Computed values

At the HSE12 level, HfVGe (P4/nmm) shows a volume of 16.3 Å³/atom.